Simulation summary

* H:GaP(001)-2×2, neutral N atom on P's site, one H on each dimer, 1.18 nm² cell: HSE06-D3(BJ)//r2SCAN+rVV10 (remark: r2SCAN+rVV10 missed its lab check) segregation energy from the ninth atomic layer to the top atomic layer (a covered site) (negative if favourable) -0.50 eV, segregation energy from the ninth atomic layer to the top atomic layer (a threefold site next to one anion) (negative if favourable) -0.29 eV, segregation energy from the ninth atomic layer to the third atomic layer (negative if favourable) -0.68 eV, segregation energy from the ninth atomic layer to the fifth atomic layer (negative if favourable) -0.03 eV, segregation energy from the ninth atomic layer to the seventh atomic layer (negative if favourable) -0.17 eV